Calculated properties

compound; system; functional; remark; shortest bond from adsorbate Si to surface W [Å]
adsorbed SiH2I2 on bare W(110); adsorbed without dissociation, 0.88/nm²; vdW-DF2; at best metastable, as a reacted form is lower in r2SCAN+rVV10; 2.54